RPBE//rev-vdW-DF2 gives the reaction CH3N* → CH3* + N* on Al-terminated D023-ZrAl3(110) (remark: not checked against measurements) a reaction energy at infinite separation of the adsorbed species of -0.27 eV.
r²SCAN+rVV10 predicts that the etch step (*Si)(*SiH)2Si• + C2F6(g) → (*Si)(*SiH)2SiF + CF3(CF2)(g) (the dangling bond taking F from C2F6) on H-terminated Si(110) (one H per surface Si atom) (1.25 nm² cell) (remark: not checked against measurements) has a reactant adsorption energy (negative if bound) of -0.18 eV, an E(separated products) − E(separated reactants) of -0.48 eV, a reaction energy ΔE_r (free reactants to adsorbed products, desorption excluded) of -0.73 eV and a desorption energy of the gas-phase product of 0.25 eV.
RPBE ΔSCF on r²SCAN+rVV10 geometries gives a Ti atom (in Br2Ti; bonded to 2 Br, and to 4 W of the surface) of reacted TiBr4 (split into Br2Ti (on W) and 2 × Br (on W)) on bare W(110) (coverage 0.88 per nm²) (remark: its lab check passed, but had no case like this; its calibration, in a metal, may not carry over; other products may be lower; less sure for a transition metal in a compound) an E_B(Ti 2p3/2) (E_F = 0, calibrated to one experimental line) of 454.15 eV.
HSE06 ΔSCF on r²SCAN+rVV10 geometries predicts that a Ti atom (in C6H18N3Ti; bonded to 3 N, and to O of the surface) of the adsorbed product of the step O-H* + Ti(NMe2)4 → O-Ti(NMe2)3* + HNMe2 on AlN(101̄0) with 1 ML of OH on Al and 1 ML of H on N (1 ML = one per top-layer atom of that element) (coverage 1.08 per nm²) (remark: its lab check passed, but had no case like this; the surface is metastable, as it has a lower form; its calibration, in a metal, may not carry over; the product may have lower forms; less sure for a transition metal in a compound) has an E_B(Ti 2p3/2) (adsorbate-free surface E_vac = 0, calibrated to one experimental line) of 461.10 eV.
r²SCAN on HSE06 geometries gives In on Sn's site next to In on Sn's site in rutile SnO2 (space group P42/mnm) (charge 0, spin 1, about Cs symmetry, nucleus: O with 1 Sn at 2.13 Å and 2 In at 2.23 to 2.25 Å, with the most spin) (remark: in a test radical the isotropic part was over 25% off the all-electron value) a Fermi contact hyperfine coupling a_iso of ¹⁷O of -47.0 MHz and a ¹⁷O dipolar hyperfine coupling T (A∥ = a_iso + 2T) of -59.3 MHz.
HSE06 on r²SCAN geometries gives KTaO₃ (potassium tantalum oxide) (space group Pm3̄m) (cubic perovskite structure, in shear on (110) along [1-10], other stresses relaxed) (remark: the same calculation in r2SCAN missed its lab check; in r2SCAN an instability sets in before the peak) an ideal shear strength (estimated at the r2SCAN peak strain) of 32.2 GPa.
HSE predicts that the C-Sr pair (C_O–Sr_Zr) in baddeleyite (zirconium oxide) (charge -1, spin 1/2, on the O site with 3 Zr at a mean 2.09 Å, about C1 symmetry, nucleus: Zr with 6 O at 2.04 to 2.32 Å and 1 C at 2.27 Å, 2.27 Å from the atom with the most spin) (remark: the isotropic part lacks core polarization) has a Zr-91 spin-dipolar hyperfine constant A_dip (A∥ = A_iso + 2A_dip) of -1.23 MHz.
LAK ΔSCF on r²SCAN geometries gives amorphous In-Ga-Zn-O (In:Ga:Zn = 1:4:1) (defect-free) (remark: such values missed their lab check; a learned potential made the glass) a Δ⟨BE(O 1s) − BE(In 3d)⟩ vs crystalline In₂O₃, max over 8 quenched samples of 0.36 eV, a 1σ spread of the change in the mean binding energy difference (O 1s − In 3d) across 8 quenched samples of 0.07 eV, an average over 8 quenched samples of the change in the mean O 1s less Zn 2p binding-energy difference relative to crystalline ZnO of -0.16 eV, a Δ⟨BE(O 1s) − BE(Zn 2p)⟩ vs crystalline ZnO, min over 8 quenched samples of -0.35 eV, a Δ⟨BE(O 1s) − BE(Zn 2p)⟩ vs crystalline ZnO, max over 8 quenched samples of 0.00 eV and a 1σ spread of the change in the mean binding energy difference (O 1s − Zn 2p) across 8 quenched samples of 0.11 eV.
PBEsol on HSE06 geometries gives La on Al's site next to La on Al's site in α-Al2O3 (space group R-3c) (charge +1, spin 1/2, about C1 symmetry, nucleus: O with 4 Al at 1.84 to 1.99 Å, 2.57 Å from the atom with the most spin) a Fermi contact hyperfine coupling a_iso of ¹⁷O of -2.36 MHz, a ¹⁷O dipolar hyperfine coupling T (A∥ = a_iso + 2T) of -5.91 MHz, a nuclear quadrupole coupling constant of ¹⁷O of 2.06 MHz and an atomic spin population (Voronoi partitioning) of 0.035 electrons.
r²SCAN+rVV10//rev-vdW-DF2 predicts that cyclo[C(CH₃)(SiCl₃)CHCHCHCH]* dissociating to (MeCp)* + SiCl₃* on the silicon-terminated HfSi(210) surface (axes b < c < a) (remark: not checked against measurements) has a reaction energy at infinite separation of the adsorbed species of -2.15 eV.
ωB97M-V//ωB97X-D3(BJ) predicts that the gas-phase formation of SiHClI₂ and BHCl₂ from SiH₂I₂ and BCl₃ via ligand exchange (remark: not checked against measurements) has an activation enthalpy at 298 K relative to the separated reactants on the singlet surface of 92.6 kJ/mol.
r²SCAN gives Os interstitial migration in CoSi₂ (cobalt disilicide) (space group Fm3̄m) a Bader charge of Os in the lowest-energy configuration of -1.36 e, a local magnetic moment on Os in the most stable configuration of 0 μ_B, a defect-induced volume change upon relaxation, lowest-energy state of 9.9 Å^3, a minimum Os-Si distance in the ground state of 2.45 Å and a minimum Os-Co distance in the ground state of 2.64 Å.